crystal & system & functional & remark & result \\
\hline
interstitial O near the interface of amorphous SiO2 on amorphous InGaZnO4 (model 2) & 4.0 Å into the amorphous InGaZnO4 from interface 2, bonded to 2 In + 1 Zn at charge +1, bonded to 2 In + 1 Zn at charge -2 & r²SCAN & one site in one model; the defect moves or rebonds away from this site; not converged with the cell's size; its depth differs with its charge; the same calculation in HSE06 missed its lab check & effective correlation energy U for defect charge q = 0 1.20 eV; effective correlation energy U for defect charge q = -1 -0.99 eV \\
interstitial hydrogen near the interfaces of SiO2 with the two polar faces of 4H-SiC (model 3) & 2.3 Å into the 4H-SiC from interface 2, the C face, (000-1), of 4H-SiC against SiO2, bonded to 1 C at charge +1, bonded to 3 Si at charge -1 & HSE & one site in one model; its depth differs with its charge; this method missed its lab check & effective correlation energy U for defect charge q = 0 -1.27 eV \\
V_Si near the Al2O3/Si(001) interface & 8.6 Å into the Si from interface 2, the lower (001) face of Si against Al2O3, at a site bonded to 4 Si & TASK & one site in one model; a broken-symmetry spin state; the same calculation in HSE06 missed its lab check & effective correlation energy U for defect charge q = 0 0.61 eV \\
oxygen vacancy (V_O) in the vicinity of the β-Ga2O3(-201)/amorphous SiO2 interface & site 2.9 Å inside β-Ga2O3, measured from interface 1, coordinated by 4 Ga & HSE & one site in one model; this method missed its lab check & effective correlation energy U for defect charge q = 0 1.73 eV \\
Hf on Al's site near the interface of amorphous HfO2 on amorphous Al2O3 & 0.4 Å into the amorphous Al2O3 from interface 1, at a site bonded to 5 O & r²SCAN & one site in one model; not converged with the cell's size; the same calculation in HSE06 missed its lab check & effective correlation energy U for defect charge q = 0 0.11 eV \\
interstitial H near the interfaces of the Si(001)/SiO2/Hf0.5Zr0.5O2 stack & d = 1.3 Å into a-SiO2 from interface #1, Si(001) (upper face)/SiO2, CN = 1 (to Si) for q = +1, CN = 1 (to Si) for q = -1 & TASK & one site in one model; its rebonding leaves an atom further out short of a bond; not converged with the cell's size; its depth differs with its charge; the same calculation in HSE06 missed its lab check & effective correlation energy U for defect charge q = 0 0.10 eV \\
near-interface carbon interstitial in Al2O3/4H-SiC(0001) & 2.8 Å into the amorphous Al2O3 from interface 1, the Si face, (0001), of 4H-SiC against Al2O3, bonded to 1 Al + 2 O at charge +2, bonded to 2 Al + 1 H + 1 O at charge -2 & TASK & one site in one model; its rebonding leaves an atom further out short of a bond; the defect moves or rebonds away from this site; its depth differs with its charge; the same calculation in HSE06 missed its lab check & effective correlation energy U for defect charge q = +1 -0.19 eV \\
oxygen at an interstitial site near the junction of monoclinic-phase ZrO2(001) and amorphous SiO2 & 2.4 Å into the monoclinic ZrO2 from interface 1, bonded to 1 O at charge +2, bonded to 1 Si + 1 Zr at charge -2 & r²SCAN & one site in one model; the defect moves or rebonds away from this site; the same calculation in HSE06 missed its lab check & effective correlation energy U for defect charge q = 0 1.14 eV; effective correlation energy U for defect charge q = -1 -0.25 eV \\
O monovacancy near the interface of SnO(001) capped with amorphous Al2O3 & 7.6 Å into the SnO from interface 2, site bonded to 4 Sn & HSE06+D3(BJ) & one site in one model; not converged with the cell's size; this method missed its lab check & effective correlation energy U for defect charge q = +1 0.19 eV \\
Ga vacancy near the pseudomorphic Al0.25Ga0.75N/GaN(0001) interface & depth 1.6 Å in Al0.25Ga0.75N from interface 1, GaN Ga-face (0001) contacting Al0.25Ga0.75N, bonded to 4 N & TASK & one site in one model; the same calculation in HSE06 missed its lab check & effective correlation energy U for defect charge q = -1 0.37 eV; effective correlation energy U for defect charge q = -2 0.50 eV \\
a Si vacancy near the interface of Si2N2O on Si(001) & 0.9 Å into the Si from interface 2, at a site bonded to 1 N + 1 O + 2 Si & HSE & one site in one model; includes a wider rearrangement of the stack; the carrier is trapped on other atoms nearby; a broken-symmetry spin state; this method missed its lab check & effective correlation energy U for defect charge q = -1 0.57 eV \\
a Ga vacancy near the interface of pseudomorphic Al0.5Ga0.5N on GaN(0001) & 1.0 Å into the Al0.5Ga0.5N from interface 2, the N face, (000-1), of GaN against Al0.5Ga0.5N, at a site bonded to 4 N & TASK & one site in one model; the same calculation in HSE06 missed its lab check & effective correlation energy U for defect charge q = -1 0.50 eV; effective correlation energy U for defect charge q = -2 0.33 eV \\
near-interface V_S, amorphous SiO2 on 1L MoS2 & 1.5 Å into the 2D MoS2 monolayer from interface 1, 3 Mo nearest neighbours & TASK & one site in one model; a broken-symmetry spin state; the same calculation in HSE06 missed its lab check & effective correlation energy U for defect charge q = 0 1.59 eV \\
interstitial H near the Si(001)/HfO2 interface & d = 0.6 Å into a-HfO2 from the lower Si(001) interface (#2), bound to 1 O (q = +1) and to 1 Si (q = -1) & HSE & one site in one model; this method missed its lab check & effective correlation energy U for defect charge q = 0 -1.77 eV \\
Sb on Si's site near the interface of SiO2 on Si0.75Ge0.25(001) strained to Si & 1.7 Å deep in the a-SiO2 layer measured from interface 1, bonded to 4 O & TASK & one site in one model; includes a wider rearrangement of the stack; the same calculation in HSE06 missed its lab check & effective correlation energy U for defect charge q = 0 0.66 eV \\
H interstitial near where SiO2 meets the (1-100) face of GaN & distance to interface 2 = 2.9 Å, in a-SiO2, CN(O) = 1 at q = +1, CN(Ga) = 2 at q = -1 & TASK & one site in one model; its depth differs with its charge; the same calculation in HSE06 missed its lab check & effective correlation energy U for defect charge q = 0 -2.07 eV \\
self-trapped holes (a peroxide at charge +2) in amorphous Ga-Zn oxide (Ga:Zn = 1:5) & within a few Å of an O site at EV, original bond distances 1.89 Å (Ga–O) and 2.02/2.08/2.16 Å (Zn–O) & r²SCAN & a learned potential made the glass; not checked against measurements, and a related check on crystals missed; a single hole may be bound too weakly; one site in one model; includes a lasting rearrangement of the glass; a lower form of another sort isn't counted; the holes would rather be in the valence band & effective electron–electron correlation energy U -1.41 eV \\
regular O atom (as a self-trapping site) near the interface of amorphous HfO2 on amorphous SiO2 & 1.1 Å deep in the a-HfO2 layer measured from interface 1, bonded to 2 Hf & HISS & one site in one model; the same calculation in HSE06 missed its lab check & effective correlation energy U for defect charge q = +1 -0.36 eV \\
V_Si near the SiO2/Si(001) interface, model 3 & Δz = 2.0 Å into Si from interface 2, site with coordination 4 (all Si) & r²SCAN & one site in one model; a nearby site is lower; a lower state of another sort isn't counted; the defect moves or rebonds away from this site; includes a wider rearrangement of the stack; not converged with the cell's size; the same calculation in HSE06 missed its lab check & effective correlation energy U for defect charge q = +1 -0.80 eV \\
O-site N near the a-HfO2/a-In3GaZn2O8 interface & layer: amorphous In3GaZn2O8, distance from interface 1: 2.6 Å, bonded atoms: 3 In + 1 Zn & HISS & one site in one model; includes a wider rearrangement of the stack; the same calculation in HSE06 missed its lab check & effective correlation energy U for defect charge q = +1 0.40 eV; effective correlation energy U for defect charge q = 0 -0.55 eV \\
H_i in the interface region of HfO2 on Ga-terminated GaAs(001) & 2.5 Å into the GaAs from interface 2, the lower cation-terminated (001) face of GaAs against HfO2, bonded to 1 As at charge +1, bonded to 1 Ga at charge -1 & HISS & one site in one model; its depth differs with its charge; the same calculation in HSE06 missed its lab check & effective correlation energy U for defect charge q = 0 -0.32 eV \\
interstitial H near the Ge(001)/Al2O3 interface & 0.5 Å into the amorphous Al2O3 from interface 2, the lower (001) face of Ge against Al2O3, bonded to 1 O at charge +1, bonded to 1 O at charge -1 & r²SCAN & one site in one model; the H stays a proton, with its electrons on the stack's own atoms; not converged with the cell's size; the same calculation in HSE06 missed its lab check & effective correlation energy U for defect charge q = 0 -2.06 eV \\
N on O's site in amorphous In-Zn oxide (In:Zn = 5:1) & mean over sites & HISS & a learned potential made the glass; not checked against measurements, and a related check on crystals missed; a single hole may be bound too weakly & effective electron–electron correlation energy U 0.15 eV \\
O-site N near the a-Al2O3/a-InGaZnO4 interface & 1.4 Å deep in the a-Al2O3 layer measured from interface 2, bonded to 3 Al & r²SCAN & one site in one model; the same calculation in HSE06 missed its lab check & effective correlation energy U for defect charge q = 0 1.56 eV \\
N on O's site near the interface of Al2O3 on Al0.25Ga0.75N(0001) & 1.7 Å into the amorphous Al2O3 from interface 2, the N face, (000-1), of Al0.25Ga0.75N against Al2O3, at a site bonded to 3 Al & r²SCAN & one site in one model; includes a wider rearrangement of the stack; not converged with the cell's size; the same calculation in HSE06 missed its lab check & effective correlation energy U for defect charge q = +1 -0.83 eV \\
interstitial O atom in the vicinity of the a-ZrO2/a-Al2O3 interface & in a-Al2O3 0.2 Å from interface 2, nearest neighbours 1 Al + 1 O + 2 Zr when q = 0, 1 Al + 2 Zr when q = -2 & HISS & one site in one model; not converged with the cell's size; the same calculation in HSE06 missed its lab check & effective correlation energy U for defect charge q = -1 -0.83 eV \\
interstitial O atom in the vicinity of the a-Al2O3/a-In3GaZn2O8 interface & in a-In3GaZn2O8 3.4 Å from interface 2, nearest neighbours 1 In + 1 O + 1 Zn when q = 0, 1 In + 2 Zn when q = -2 & TASK & one site in one model; the defect moves or rebonds away from this site; not converged with the cell's size; its depth differs with its charge; the same calculation in HSE06 missed its lab check & effective correlation energy U for defect charge q = -1 -0.92 eV \\
O_i in a-In-Ga-Zn-O (In:Ga:Zn = 10:1:1) & site hosting a peroxo group at defect charge 0, one O having In neighbors at 2.23 and 2.25 Å, its partner Zn at 1.97 Å and In at 2.26 and 2.41 Å & HSE & a learned potential made the glass; not checked against measurements, and a related check on crystals missed; a single hole may be bound too weakly; one site in one model & effective electron–electron correlation energy U -0.53 eV \\
interstitial H near the interface of HfO2 on In-terminated InP(001) & 4.5 Å into the InP from interface 2, the lower cation-terminated (001) face of InP against HfO2, bonded to 1 H at charge +1, bonded to 1 In at charge -1 & r²SCAN & one site in one model; the defect moves or rebonds away from this site; its depth differs with its charge; the same calculation in HSE06 missed its lab check & effective correlation energy U for defect charge q = 0 -2.22 eV \\
an O vacancy near the interface of amorphous La2O3 on amorphous HfO2 & 5.7 Å into the amorphous La2O3 from interface 1, at a site bonded to 4 La & HISS & one site in one model; includes a wider rearrangement of the stack; not converged with the cell's size; the same calculation in HSE06 missed its lab check & effective correlation energy U for defect charge q = -1 0.44 eV \\
interstitial H near the interface of Si3N4 on Si(001) & 0.4 Å into the amorphous Si3N4 from interface 1, bonded to 1 N at charge +1, bonded to 1 Si at charge -1 & r²SCAN & one site in one model; its rebonding leaves an atom further out short of a bond; its depth differs with its charge; the same calculation in HSE06 missed its lab check & effective correlation energy U for defect charge q = 0 -1.10 eV \\
interstitial O2 molecule in amorphous In-Ga-Zn oxide (In:Ga:Zn = 2:1:1) & adjacent to a void, where the 0 charge state is a spin-triplet O2 molecule with one O coordinated to In at 2.56 Å and the other to no cation & HSE & a learned potential made the glass; not checked against measurements, and a related check on crystals missed; one site in one model & effective electron–electron correlation energy U 0.29 eV \\